DFT results

| Compound | Space group | System | Method | Remark | Result |
|---|---|---|---|---|---|
| GaN | - | complex formed by substitutional B on the Ga site and a vacant Ga site, charge -1, spin 1, about C1 symmetry, nucleus: B with 4 N at 1.60 to 1.66 Å, part of the defect, 1.6 Å from the atom with the most spin | r²SCAN on HSE06 geometries | - | ¹¹B quadrupolar coupling constant CQ -0.27 MHz; spin density integrated over the atom's Voronoi cell -0.015 electrons |
| h-BN | P63/mmc | vacancy of N next to interstitial H, at the measured lattice, charge +1, spin 1/2, about Cs symmetry, nucleus: B with 3 N at 1.44 to 1.49 Å, 2.43 Å from the atom with the most spin, mean of 2 alike | r²SCAN on HSE06 geometries | this charge is never the stable one | ¹¹B quadrupolar coupling constant CQ 3.59 MHz; spin density integrated over the atom's Voronoi cell 0.006 electrons |
| Si2N2O | Cmc21 | B on Si's site next to interstitial H, charge -1, spin 1/2, about C1 symmetry, nucleus: B with 1 O at 1.48 Å and 3 N at 1.59 to 1.61 Å, part of the defect, 2.97 Å from the atom with the most spin | HSE06 | this charge is never the stable one | ¹¹B quadrupolar coupling constant CQ 0.25 MHz; quadrupolar asymmetry parameter ηQ 0.58; spin density integrated over the atom's Voronoi cell 0.000 electrons |
| 4H-SiC | - | complex formed by substitutional B on the Si site and a vacant C site, 4H polytype, charge 0, spin 1/2, on the hexagonal site of C and the quasi-cubic site of Si, about Cs symmetry, nucleus: B with 3 C at 1.63 to 1.64 Å, part of the defect, 3.54 Å from the atom with the most spin | HSE06 | - | ¹¹B quadrupolar coupling constant CQ 4.11 MHz; quadrupolar asymmetry parameter ηQ 0.02; spin density integrated over the atom's Voronoi cell 0.003 electrons |
| α-quartz SiO2 | P3221 | complex formed by substitutional B on the Si site and F in an interstitial position, charge -1, spin 1/2, about C1 symmetry, nucleus: B with 3 O at 1.36 to 1.37 Å, part of the defect, 3.24 Å from the atom with the most spin | r²SCAN on HSE06 geometries | - | ¹¹B quadrupolar coupling constant CQ 3.33 MHz; spin density integrated over the atom's Voronoi cell 0.000 electrons |
| zinc-blende Si0.5Ge0.5 | F-43m | complex formed by substitutional B on the Ge site and a vacant Si site, an ordered alloy, charge -1, spin 1, about C3v symmetry, nucleus: B with 3 Si at 2.04 Å, part of the defect, 4.22 Å from the atom with the most spin | r²SCAN on HSE06 geometries | the ground state is unsure | ¹¹B quadrupolar coupling constant CQ 3.71 MHz; spin density integrated over the atom's Voronoi cell -0.001 electrons |